At the PBE0@PBE level, the (100) Ba4In2S5Te2 surface in P4/mbm, #127 (4.2 Å thick) shows a calculated lowest direct bandgap of 3.313 eV.